r2SCAN meta-GGA run on amorphous Ta₂O₅ layer between TiN(001) electrodes, int. 2 (remark: one small model of the interface; the same calculation in HSE06 failed its lab check) finished: electron barrier height ΦB,n at the electrode/oxide interface = 0.62 eV